titanium aluminide/zinc telluride (110) metal-semiconductor junction / r2SCAN meta-GGA / interfacial energy: 0.850 J/m2
aluminum/zinc telluride (110) metal-semiconductor junction / r2SCAN meta-GGA / interfacial energy: 0.830 J/m2